Calculated properties

Ba₃La₆Fe₂Co (space group #162) by MACE-MPA-0 (machine-learned potential) → c11 32.31 GPa, c12 19.84 GPa, c13 10.14 GPa, c33 26.83 GPa, c44 1.99 GPa
dimorphite (tetraarsenic trisulfide), at 2 GPa by N12 → direction-averaged hole mass mh (harmonic mean) 0.939 mₑ
HfTi₂SnS₈ (space group #156), at 2 GPa by B3PW91 → calculated minimum direct band gap 1.668 eV
W₂ZnC (space group #166) by r²SCAN → E_f 0.20 eV/atom
MgY2Ni4Si3 (space group P-4m2), +0.5% biaxial strain in the (110) plane by r²SCAN → strain perpendicular to the (110) plane -0.490 %
CaMg₂AsSb (space group #156) by GGA-PBEsol → E_f -0.81 eV/atom
SrPtO₃ (space group #182) by GGA-PBEsol → E_f -1.61 eV/atom
AgCo₄Ni₃ (space group #156), -2.25% biaxial strain in the (0001) plane by HSEsol → calculated band-gap energy 0.00 eV
Y₄ZrN₅ (space group #87) by PET-MAD-S 1.6 (machine-learned potential) (remark: without LO-TO splitting) → maximum zone-center phonon frequency (no LO-TO splitting) 486 cm⁻¹
BaPdS₂ (space group #63) by HSE06 → atomic volume 25.8 A^3/atom
Cs2HfClBr5 (space group I4mm) by PET-OMat-S (machine-learned potential) → softest optical mode frequency at q = 0 (negative if unstable) 16.49 cm⁻¹
ScTlS₂ (space group #166) by MACE-MPA-0 (machine-learned potential) → softest optical mode frequency at q = 0 (negative if unstable) 42.08 cm⁻¹